Computed values

Task: estimate the HSE06 on r2SCAN geometries result for an O atom (bonded to 4 In; to 3 In without the defect; 3.81 Å from the defect) at interstitial H (charge -1; as a hydroxyl; nearest metals In at 2.6 Å, In at 2.7 Å, In at 2.9 Å, In at 3.2 Å and In at 3.2 Å) in a-In2O3 (remark: such values missed their lab check; a learned potential made the glass; metals trap two of the electrons, and in HSE06 such forms are almost never as stable as charge +1; includes a lasting rearrangement of the glass).
Answer: quadrupole coupling C_Q of ¹⁷O 1.40 MHz

Q: What does HSE06 on r2SCAN geometries give for an O atom (bonded to 2 In and 1 Zn; 3.30 Å from the defect) at an O vacancy holding one H (charge -1; as H on metal; the missing O was bonded to 3 In and 1 Zn; nearest metals In at 2.1 Å, In at 2.1 Å, Zn at 2.2 Å, In at 2.6 Å and Zn at 3.7 Å) in a-InGaZnO (In:Ga:Zn = 10:1:1) (remark: such values missed their lab check; a learned potential made the glass; it may ionize in a larger cell; metals trap two of the electrons, and in HSE06 such forms are almost never as stable as charge +1)?
A: The quadrupole coupling C_Q of ¹⁷O is -5.53 MHz.

Task: estimate the LAK on r2SCAN geometries result for an O atom (bonded to 2 Ga and 1 Zn; 2.99 Å from the defect) at an O vacancy holding one H (charge +1; as H on metal; the missing O was bonded to 3 Ga; nearest metals Ga at 1.8 Å, Ga at 2.1 Å, Ga at 2.9 Å, Ga at 3.1 Å and Ga at 3.7 Å) in amorphous gallium zinc oxide with an atomic Ga:Zn ratio of 5:1 (remark: such values missed their lab check; a learned potential made the glass; includes a lasting rearrangement of the glass).
Answer: quadrupole coupling C_Q of ¹⁷O 4.42 MHz

Task: estimate the r2SCAN with semicore states result for an O atom (bonded to 1 In, 1 Ga and 1 Zn at 1.81 to 2.11 Å) (the lower in coupling of 2 such) in amorphous In-Ga-Zn oxide (In:Ga:Zn = 1:2:1) (defect-free, quenched sample 7) (remark: such values missed their lab check; a learned potential made the glass).
Answer: quadrupole coupling C_Q of ¹⁷O -3.64 MHz

Task: estimate the DFT-r2SCAN result for an O atom (bonded to 3 In and 1 Zn; 3.58 Å from the defect) at an O vacancy (charge +2; the missing O was bonded to 4 In; nearest metals In at 2.0 Å, In at 2.3 Å, In at 2.3 Å, In at 2.4 Å and Ga at 3.8 Å) in a-InGaZnO (In:Ga:Zn = 2:3:1) (remark: such values missed their lab check; a learned potential made the glass; includes a lasting rearrangement of the glass).
Answer: quadrupole coupling C_Q of ¹⁷O 1.35 MHz and field-gradient asymmetry η 0.73

Task: estimate the LAK on r2SCAN geometries result for an O atom (neighbours Zn at 1.93 Å (which has 4 O), Zn at 2.03 Å (4 O), Zn at 2.11 Å (4 O), In at 2.15 Å (5 O); 2.37 Å from the defect) at an O vacancy with one H 3.5 Å away (charge -1; as H on metal; the missing O was bonded to 1 In and 3 Zn; the metals nearest to the vacant site are Zn at 1.5 Å, Zn at 2.0 Å, Zn at 2.1 Å, In at 2.1 Å and In at 3.5 Å) in amorphous indium zinc oxide with an atomic In:Zn ratio of 1:3 (remark: such values missed their lab check; a learned potential made the glass; it may ionize in a larger cell; metals trap two of the electrons, and in HSE06 such forms are almost never as stable as charge +1; the sign means little, as η is near 1).
Answer: quadrupole coupling C_Q of ¹⁷O 2.72 MHz and field-gradient asymmetry η 0.86

Task: estimate the r2SCAN with semicore states result for an O atom (bonded to 1 In, 1 Ga and 1 Zn at 1.84 to 2.14 Å) in a-InGaZnO (In:Ga:Zn = 2:1:2) (defect-free quenched configuration #7) (remark: such values missed their lab check; a learned potential made the glass).
Answer: quadrupole coupling C_Q of ¹⁷O 4.26 MHz

Task: estimate the DFT-r2SCAN result for an O atom (bonded to 3 In and 1 Zn; 2.85 Å from the defect) at interstitial H (charge -1; as a hydroxyl; nearest metals In at 2.4 Å, In at 2.5 Å, Zn at 2.6 Å, In at 2.7 Å and In at 2.8 Å) in amorphous In-Zn oxide (In:Zn = 2:1) (remark: such values missed their lab check; a learned potential made the glass; it may ionize in a larger cell; metals trap two of the electrons, and in HSE06 such forms are almost never as stable as charge +1; includes a lasting rearrangement of the glass).
Answer: quadrupole coupling C_Q of ¹⁷O -2.62 MHz and field-gradient asymmetry η 0.25

Task: estimate the LAK on r2SCAN geometries result for an O atom (bonded to 3 Ga; 2.98 Å from the defect) at an O vacancy (charge +2; the missing O was bonded to 1 Ga and 3 Zn; nearest metals Zn at 2.3 Å, Zn at 2.4 Å, Zn at 2.7 Å, Ga at 3.0 Å and Ga at 3.5 Å) in amorphous Ga-Zn oxide (Ga:Zn = 1:2) (remark: such values missed their lab check; a learned potential made the glass).
Answer: quadrupole coupling C_Q of ¹⁷O 4.72 MHz

Task: estimate the LAK on r2SCAN geometries result for an O atom (bonded to 1 In and 2 Zn at 1.93 to 1.98 Å) in amorphous indium zinc oxide with an atomic In:Zn ratio of 1:5 (defect-free quenched configuration #5) (remark: such values missed their lab check; a learned potential made the glass).
Answer: quadrupole coupling C_Q of ¹⁷O -3.50 MHz

Task: estimate the HSE06 on r2SCAN geometries result for an O atom (bonded to 4 In; 3.62 Å from the defect) at interstitial H (charge +1; as a hydroxyl; nearest metals Zn at 2.6 Å, In at 2.6 Å, In at 2.7 Å, In at 2.7 Å and In at 2.8 Å) in amorphous In-Ga-Zn oxide (In:Ga:Zn = 5:1:3) (remark: such values missed their lab check; a learned potential made the glass).
Answer: quadrupole coupling C_Q of ¹⁷O 3.81 MHz

Q: What does DFT-r2SCAN give for an O atom (bonded to 2 Ga and 1 Zn; to 3 Ga and 1 Zn without the defect; 3.06 Å from the defect) at an O vacancy (charge +2; the missing O was bonded to 2 Ga and 1 Zn; nearest metals Ga at 2.1 Å, Zn at 2.1 Å, Ga at 2.5 Å, Zn at 2.8 Å and Ga at 3.1 Å) in amorphous gallium zinc oxide with an atomic Ga:Zn ratio of 2:1 (remark: such values missed their lab check; a learned potential made the glass; includes a lasting rearrangement of the glass)?
A: The quadrupole coupling C_Q of ¹⁷O is 4.16 MHz and the field-gradient asymmetry η is 0.56.

Task: estimate the LAK on r2SCAN geometries result for an O atom (of a hydroxyl; neighbours Zn at 2.01 Å (which has 4 O), Zn at 2.03 Å (4 O), Zn at 2.07 Å (4 O); H at 0.968 Å; 0.97 Å from the defect) at interstitial H (charge +1; as a hydroxyl; nearest metals Zn at 2.3 Å, Zn at 2.5 Å, Zn at 2.5 Å, Zn at 2.6 Å and Zn at 2.7 Å) in amorphous gallium zinc oxide with an atomic Ga:Zn ratio of 1:5 (remark: such values missed their lab check; a learned potential made the glass).
Answer: quadrupole coupling C_Q of ¹⁷O -6.56 MHz and field-gradient asymmetry η 0.11

Q: What does LAK on r2SCAN geometries give for an O atom (bonded to 3 In and 1 Zn at 1.95 to 2.53 Å) in amorphous indium zinc oxide with an atomic In:Zn ratio of 1:1 (defect-free quenched configuration #7) (remark: such values missed their lab check; a learned potential made the glass)?
A: The quadrupole coupling C_Q of ¹⁷O is -2.04 MHz.

Task: estimate the DFT-r2SCAN result for an O atom (bonded to 1 In and 3 Ga; to 3 Ga without the defect; 3.38 Å from the defect) at an O vacancy (charge 0; the missing O was bonded to 1 In and 2 Ga; nearest metals Ga at 1.5 Å, Ga at 1.7 Å, In at 2.3 Å, In at 3.5 Å and In at 3.6 Å) in amorphous indium gallium oxide with an atomic In:Ga ratio of 1:1 (remark: such values missed their lab check; a learned potential made the glass; the sign means little, as η is near 1).
Answer: quadrupole coupling C_Q of ¹⁷O -3.73 MHz and field-gradient asymmetry η 0.99

Task: estimate the LAK on r2SCAN geometries result for an O atom (bonded to 3 In and 1 Zn at 1.98 to 2.21 Å) in a-InGaZnO (In:Ga:Zn = 1:3:2) (defect-free quenched configuration #6) (remark: such values missed their lab check; a learned potential made the glass; the sign means little, as η is near 1).
Answer: quadrupole coupling C_Q of ¹⁷O 2.13 MHz